r²SCAN run on tetragonal MgTaN2 (P4/mmm, No. 123) finished: electronic density of states near the Fermi level (within about 0.2 eV) = 0.170 states/eV per atom, mean Fermi speed = 9.725 10⁵ m/s
LDA run on (100) orthorhombic TiNbO4 surface (Cmmm, No. 65), t_film = 9.9 Å finished: electronic density of states near the Fermi level (within about 0.2 eV) = 0.443 states/eV per atom
PBEsol run on (11-20) rhombohedral PtCoO2 surface (R-3m, No. 166), t_film = 4.2 Å finished: electronic density of states near the Fermi level (within about 0.2 eV) = 0.903 states/eV per atom
LDA run on (100) orthorhombic ZrTaIr2Si2 surface (Pmn21, No. 31), t_film = 7.7 Å finished: electronic density of states near the Fermi level (within about 0.2 eV) = 0.679 states/eV per atom
PBEsol run on Hf2TaC3 (I4/mmm), (001) surface, 6.8 Å film finished: electronic density of states near the Fermi level (within about 0.2 eV) = 0.257 states/eV per atom
PBE+D3(BJ) run on monoclinic Pt4S3Se4Te (Pm, No. 6), 2D slab, 2 layers thick (remark: doubtful) finished: electronic density of states near the Fermi level (within about 0.2 eV) = 0.160 states/eV per atom
PBEsol run on (10-10) trigonal Ta2NbC3 surface (P-3m1, No. 164), t_film = 5.4 Å finished: electronic density of states near the Fermi level (within about 0.2 eV) = 0.363 states/eV per atom
LDA run on NiSi (Pmmn) finished: electronic density of states near the Fermi level (within about 0.2 eV) = 0.279 states/eV per atom, mean Fermi speed = 5.861 10⁵ m/s
WC run on (111) cubic CuAl3 surface (Pm-3m, No. 221), t_film = 4.5 Å (remark: doubtful) finished: electronic density of states near the Fermi level (within about 0.2 eV) = 0.672 states/eV per atom
PBEsol run on trigonal titanium disulphide (P-3m1, No. 164), 2D slab, 5 layers thick finished: electronic density of states near the Fermi level (within about 0.2 eV) = 0.187 states/eV per atom
PBEsol run on (010) orthorhombic TiCoNi2Al2 surface (Amm2, No. 38), t_film = 8.3 Å finished: electronic density of states near the Fermi level (within about 0.2 eV) = 0.582 states/eV per atom
rev-vdW-DF2 run on NiSBr (Pmmn), sheet, 1 layer finished: electronic density of states near the Fermi level (within about 0.2 eV) = 0.647 states/eV per atom